DFT results

amorphous TiO2 surface with an OH density of 4.1 nm⁻², tetrakis(dimethylamido)titanium adsorbed on a full inhibitor layer of (dimethylamino)trimethylsilane (bound by SiMe3(NMe2) + H* → SiC3H9* + C2H7N; 3.4 per nm²), 1.46 nm² cell by transition-state theory on HSE06-D3(BJ)//r2SCAN+rVV10 (remark: not checked against measurements; one patch of a glass that a learned potential made; with estimated vibrations) => log10(k_des/s⁻¹) for molecular desorption at 150 °C 11.7
bare W(110), methoxo(methyl)bis(methylcyclopentadienyl)hafnium adsorbed on a full inhibitor layer of acetic acid (bound by AcOH → C2H3O2* + ½ H2; 7.4 per nm²), 1.48 nm² cell by transition-state theory on r2SCAN+rVV10 (remark: not checked against measurements; with estimated vibrations) => log10(k_des/s⁻¹) for molecular desorption at 150 °C 12.4
bare TiN(100), bis(ethylcyclopentadienyl)ruthenium adsorbed on a full inhibitor layer of trimethoxy(propyl)silane (bound by Si(nPr)(OMe)3 → SiC5H13O2* + CH3O*; 1.7 per nm²), 1.78 nm² cell by transition-state theory on rev-vdW-DF2//r2SCAN+rVV10 (remark: not checked against measurements; its electronic state is in doubt; with estimated vibrations) => log10(k_des/s⁻¹) for molecular desorption at 150 °C 12.5
amorphous Al2O3 surface with an OH density of 7.2 nm⁻², isopropoxodimethylaluminium adsorbed on a full inhibitor layer of aniline (bound by aniline + OH* → C6H6N* + H2O; 4.5 per nm²), 1.11 nm² cell by transition-state theory on optB88-vdW//r2SCAN+rVV10 (remark: not checked against measurements; one patch of a glass that a learned potential made; the slab has a lower form; with estimated vibrations) => log10(k_des/s⁻¹) for molecular desorption at 150 °C 10.6, log10(k_des/s⁻¹) for molecular desorption at 250 °C 12.0, log10(k_des/s⁻¹) for molecular desorption at 350 °C 12.9
methylated amorphous SiO2 (a model of SiOCH), with 2.8 Si-CH3 and 1.4 OH per nm², tricarbonyl(2,3-dimethylbutadiene)ruthenium adsorbed on a full inhibitor layer of bis(dimethylamino)dimethylsilane (bound by SiMe2(NMe2)2 + H* → SiC4H12N* + C2H7N; 0.7 per nm²), 1.45 nm² cell by transition-state theory on ωB97M-V//r2SCAN+rVV10 (remark: not checked against measurements; one patch of a glass that a learned potential made; the slab may have a lower form; with estimated vibrations) => log10(k_des/s⁻¹) for molecular desorption at 150 °C 11.7, log10(k_des/s⁻¹) for molecular desorption at 250 °C 13.0
bare Mo(110), bis(ethylcyclopentadienyl)ruthenium adsorbed on a full inhibitor layer of butanal (bound by butanal → C4H7O* + ½ H2; 5.9 per nm²), 1.54 nm² cell by transition-state theory on r2SCAN+rVV10 (remark: not checked against measurements; with estimated vibrations) => log10(k_des/s⁻¹) for molecular desorption at 150 °C 12.2
Cu2O(100) with 5.6 bridging OH per 100 Å² (model for the native oxide on copper), WF6 adsorbed, 1.43 nm² cell by transition-state theory on rev-vdW-DF2//r2SCAN+rVV10 (remark: not checked against measurements) => log10(k_des/s⁻¹) for molecular desorption at 150 °C 12.9
wurtzite-type CoO(0001) surface with a bridging OH coverage of 5.7 nm⁻² (model of the native oxide of Co), bis(ethylcyclopentadienyl)ruthenium adsorbed on a full inhibitor layer of acetic acid (bound by AcOH + OH* → C2H3O2* + H2O; 5.7 per nm²), 1.40 nm² cell by transition-state theory on HSE06-D3(BJ)//r2SCAN+rVV10 (remark: not checked against measurements; with estimated vibrations) => log10(k_des/s⁻¹) for molecular desorption at 150 °C 11.9
clean Ru(0001), (cyclopentadienyl)tris(dimethylamido)hafnium adsorbed on a full inhibitor layer of acetic acid (bound by AcOH → C2H3O2* + ½ H2; 7.6 per nm²), less one molecule per cell,, 1.57 nm² cell by transition-state theory on r2SCAN+rVV10 (remark: not checked against measurements; with estimated vibrations) => log10(k_des/s⁻¹) for molecular desorption at 150 °C 12.6
clean Cu(111), HfCl4 adsorbed on a full inhibitor layer of butylamine (bound by BuNH2 → C4H10N* + ½ H2; 6.1 per nm²), less one molecule per cell,, 1.48 nm² cell by transition-state theory on optB88-vdW//r2SCAN+rVV10 (remark: not checked against measurements; the adsorbed precursor has a lower state, perhaps behind a barrier; with estimated vibrations) => log10(k_des/s⁻¹) for molecular desorption at 150 °C 9.9, log10(k_des/s⁻¹) for molecular desorption at 250 °C 11.2, log10(k_des/s⁻¹) for molecular desorption at 350 °C 12.0
Cl/Si(100)-(2×1) at one Cl per dimer atom, GeCl4 adsorbed, 1.18 nm² cell by transition-state theory on HSE06-D3(BJ)//r2SCAN+rVV10 (remark: not checked against measurements) => log10(k_des/s⁻¹) for molecular desorption at 150 °C 12.7
amorphous HfO2 surface with an OH density of 6.7 nm⁻², tetrakis(tert-butoxo)hafnium adsorbed on a full inhibitor layer of acetic acid (bound by AcOH + OH* → C2H3O2* + H2O; 6.7 per nm²), less one molecule per cell,, 1.19 nm² cell by transition-state theory on rev-vdW-DF2//r2SCAN+rVV10 (remark: not checked against measurements; crowded by its periodic images; one patch of a glass that a learned potential made; with estimated vibrations) => log10(k_des/s⁻¹) for molecular desorption at 150 °C 12.2
hydroxylated monoclinic ZrO2(-111), with 4.5 bridging OH per nm², H2 adsorbed on a full inhibitor layer of aniline (bound by aniline + OH* → C6H6N* + H2O; 2.3 per nm²), 1.33 nm² cell by transition-state theory on optB88-vdW//r2SCAN+rVV10 (remark: r2SCAN+rVV10 missed its lab check on layers' densities and losses) => log10(k_des/s⁻¹) for molecular desorption at 150 °C 12.8, log10(k_des/s⁻¹) for molecular desorption at 250 °C 12.8, log10(k_des/s⁻¹) for molecular desorption at 350 °C 12.9, log10(k_des/s⁻¹) for molecular desorption at 450 °C 12.9
Si0.5Ge0.5(100)-(2×1):H (1 H per dimer atom), methylsilane adsorbed, 1.22 nm² cell by transition-state theory on HSE06-D3(BJ)//r2SCAN+rVV10 (remark: not checked against measurements; one random arrangement of the alloy) => log10(k_des/s⁻¹) for molecular desorption at 150 °C 11.7, log10(k_des/s⁻¹) for molecular desorption at 250 °C 12.4, log10(k_des/s⁻¹) for molecular desorption at 350 °C 12.8, log10(k_des/s⁻¹) for molecular desorption at 450 °C 13.0
native oxide of molybdenum, modeled as amorphous MoO3 with 4.1 OH per nm², tricarbonyl(trimethylenemethane)ruthenium adsorbed on a full inhibitor layer of acetic acid (bound by AcOH + OH* → C2H3O2* + H2O; 4.1 per nm²), less one molecule per cell,, 1.46 nm² cell by transition-state theory on optB88-vdW//r2SCAN+rVV10 (remark: not checked against measurements; a structure isn't fully relaxed; one patch of a glass that a learned potential made; the reference layer relaxed to a lower form; with estimated vibrations) => log10(k_des/s⁻¹) for molecular desorption at 150 °C 10.4, log10(k_des/s⁻¹) for molecular desorption at 250 °C 11.8, log10(k_des/s⁻¹) for molecular desorption at 350 °C 12.7
amorphous Si3N4 with surface densities of 4.3 NH2 and 4.3 NH per nm², MoCl5 adsorbed on a full inhibitor layer of CF3C2H4SH (bound by CF3C2H4SH + NH2* → C3H4SF3* + NH3; 3.4 per nm²), 1.16 nm² cell by transition-state theory on HSE06-D3(BJ)//r2SCAN+rVV10 (remark: not checked against measurements; one patch of a glass that a learned potential made; the slab has a lower form; with estimated vibrations) => log10(k_des/s⁻¹) for molecular desorption at 250 °C 12.2